[DFT (PBE)] cubic scandium nitride: maximum phonon frequency at Γ (simulation cell) = 527.6 cm⁻¹
[DFT (PBE)] Al2In3P5 (space group R3m, #160): ΔH_f = -0.36 eV/atom
[DFT (PBE)] Pt6GeSn (space group P4/mmm, #123): cell length a = 4.019 Å, c-axis lattice parameter = 8.007 Å, crystallographic density D_x = 17.48 g/cm^3, mean nearest-neighbor separation = 2.806 Å, Ge–neighbour distance averaged over the 12 closest atoms = 2.810 Å
[DFT (r2SCAN)] TiHf4C5 (space group R-3m, #166): cell length a = 3.245 Å, c-axis lattice parameter = 39.60 Å
[DFT (r2SCAN)] BeMg3O4 (space group Cm, #8) (remark: doubtful: it includes the strain energy of another functional's geometry): energy of mixing ΔE_mix (reference states: BeO and MgO, both in space group P63mc) = 108.3 meV/atom
[DFT (PBE)] potassium yttrium tetrafluoride (space group R-3m, #166) (remark: without LO-TO splitting): highest-frequency Γ mode without LO–TO splitting = 434 cm⁻¹
[DFT (PBE)] ZrTiN (space group Cmmm), (010) surface, 15.4 Å film: mean nearest-neighbor separation = 2.149 Å, slab thickness between the outermost nuclei = 14.39 Å, minimum nearest-neighbour distance = 2.097 Å
[DFT (PBE)] ZnHgTe2 (space group P-4m2, #115): volume per atom = 32.8 Å3/atom
[DFT (PBEsol)] Al5Ni4Pt (110) (space group P4/mmm, #123), d_slab = 6.1 Å: work function Φ = 4.82 eV
[DFT (PBE)] AlGaNP (11-20) (space group R3m, #160), d_slab = 7.1 Å: ionization potential = 5.40 eV
[MACE-MPA-0 (machine-learned potential)] LuSc5Ta2O14 (space group C2): polycrystalline transverse sound velocity = 3.632 km/s, elastic Debye temperature θ_D = 525.1 K
[revPBE] clinocervantite (antimony tetroxide), (001)-oriented surface, d_slab = 9.1 Å (remark: doubtful: it includes the strain energy of another functional's geometry): specific surface energy = 1.01 J m⁻²
[DFT (LDA)] nickel disilicide (111) (space group Fm-3m, #225), d_slab = 12.4 Å: specific surface energy = 1.26 J m⁻²
[PW91] Ir2Ru (0001) (space group P-3m1, #164), d_slab = 6.7 Å: DOS near E_F (about ±0.2 eV) = 1.310 states/eV per atom
[PBE+SOC] titanium ditelluride (space group R3m, #160): average Fermi velocity = 2.390 10⁵ m/s
[DFT (PBE)] Zr4C3N (space group Pm-3m, #221) (remark: doubtful: it includes the strain energy of another functional's geometry): energy of mixing ΔE_mix (reference states: ZrN and ZrC, both in space group Fm-3m) = -42.88 meV/atom